Computed values

With r2SCAN on r2SCAN+rVV10 geometries, we obtain for a Cl atom (in BCl2; bonded to B; one of 2 alike) of reacted BCl3 (split into BCl2 (on N) and Cl (on Si)) on β-Si3N4 (10-10) surface without adsorbates (at a coverage of 0.76/nm²) (remark: other products may be lower) a Bader charge on Cl in the ground state of -0.70 e, a Cl Bader charge (core-hole state, incl. hole charge) of 0.03 e, a ΔN_Bader of the adsorbate (core-hole state minus ground state, overestimates charge transfer) of 0.21 and a range of initial-state Cl 2p3/2 core-level shifts among like atoms (max − min) of 0.14 eV.